Calculated properties

We ran HISS on V11Fe (Immm) and found that its density of states within about 0.4 eV of the Fermi energy is 1.030 states/eV per atom.

When TiSn3S8 (P2/m) is calculated with TASK, the direction-averaged hole mass m_h (harmonic mean) is 1.225 mₑ.

We ran DFT (PBEsol) on a neutral In vacancy defect in ordered In0.25Ga0.5Al0.25As (C2/m) (supercell of 32 atoms) (remark: doubtful: the result may have an error that comes from the set-up or the analysis) and found that its mean outward NN displacement Δr around the defect is -0.118 Å.

When a (110) film of HfTa2Mn3 (about 9 Å thick) is calculated with r2SCAN meta-GGA, the net magnetization is 0.5 μB/atom.

When the (110) surface of K2LiInAs2 (Cmce) (14.8 Å slab) is calculated with optPBE-vdW (remark: doubtful: it includes the strain energy of another functional's geometry), the surface energy per unit area is 0.5 J m⁻².

When the (001) surface of Rb2CoF4 (I4/mmm) (6.8 Å slab) is calculated with PBEsol+DMFT, the calculated bandgap is 5.5 eV.

When the (001) surface of Co3Si (Cmcm) (7.3 Å slab) is calculated with HSE06 hybrid DFT (remark: doubtful: the cells may be in different spin or electronic states, so their differences needn't come from the stated change), the density of states within about 0.2 eV of the Fermi energy is 0.148 states/eV per atom, the spin polarisation of the electronic states near the Fermi level is 68.06 % and the maximum site-projected spin moment is 2.080 Bohr magnetons.

We ran r2SCAN meta-GGA on LaCu2AsP (Cmcm) and found that its ΔE_f is -0.8 eV/atom.

We ran rev-vdW-DF2 on the (010) surface of Sr2Ag (C2/m) (8.6 Å slab) and found that its density of states within about 0.2 eV of the Fermi energy is 0.753 states/eV per atom.

We ran r2SCAN+rVV10 on CoPt4Ni (P4/mmm) and found that its density of states within about 0.2 eV of the Fermi energy is 0.816 states/eV per atom, its spin polarisation of the electronic states near the Fermi level is -57.00 % and its maximum site-projected spin moment is 2.252 Bohr magnetons.

When the (100) surface of α-magnesium sesquicarbide (13.2 Å slab) is calculated with DFT (PBEsol), the electron affinity χ is 3.6 eV.

When Zr substituting for Sc in ScRhAu2 (P4/mmm) (1 out of 8) is calculated with DFT-LDA, the density of states within about 0.4 eV of the Fermi energy is 0.261 states/eV per atom.

We ran DFT-LDA on Ga2AlPAs2 (C2) and found that its calculated largest gap near E_F is 1.239 eV and its calculated HOMO-LUMO energy gap ΔE_HL is 1.239 eV.

When YMoN3 (Pmc2_1) is calculated with r2SCAN+D3(BJ), the calculated bandgap is 1.3 eV.

When As substituting for Sn in IrSn2 (Fm-3m) (1 in 16) is calculated with SCAN (remark: doubtful: it includes the strain energy of another functional's geometry), the substitution energy is 0.4 eV.

When Y2MnAsO8 (I-4m2) is calculated with r2SCAN-L, the maximum site-projected spin moment is 1.544 Bohr magnetons.

We ran SevenNet-l3i5 (machine-learned potential) on V substituting for Nb (8-fold site) in Nb3Ru4In (R-3m) (1 in 12) and found that its substitution energy is 0.0 eV.

When Sc6SeS5 (C2/m) is calculated with r2SCAN meta-GGA, the density of states within about 0.4 eV of the Fermi energy is 0.504 states/eV per atom.

When Fe substituting for In (9-fold site) in La5In3O (Fmmm) (1 in 12) is calculated with r2SCAN meta-GGA, the density of states within about 0.4 eV of the Fermi energy is 0.836 states/eV per atom.

When a (110) film of HfFeRhAl (about 9 Å thick, with In for the outermost Al) is calculated with r2SCAN meta-GGA, the calculated bandgap is 0.0 eV.

When Ba2UCoO6 (Fm-3m) is calculated with GAM (remark: doubtful), the density of states within about 0.4 eV of the Fermi energy is 0.583 states/eV per atom and the spin polarisation of the electronic states near the Fermi level is -64.71 %.

When Ti3Nb2W2N7 (P3m1) is calculated with r2SCAN+D3(BJ)-ATM+SOC, the density of states within about 0.4 eV of the Fermi energy is 0.356 states/eV per atom.

When As3Se2SCl3 (R3) is calculated with rVV10, the theoretical density is 3.982 g/cm³, the mean nearest-neighbour (NN) spacing is 2.622 Å, the length of lattice vector a is 6.489 Å, the unit cell dimension c is 17.88 Å, the average distance from Se to its 3 nearest neighbors is 2.636 Å and the average distance from S to its 3 nearest neighbors is 2.508 Å.

When Sn substituting for Sb in Sr2Ti2Sb2OF2 (I4/mmm) (1 in 8) is calculated with r2SCAN meta-GGA, the density of states within about 0.4 eV of the Fermi energy is 0.334 states/eV per atom.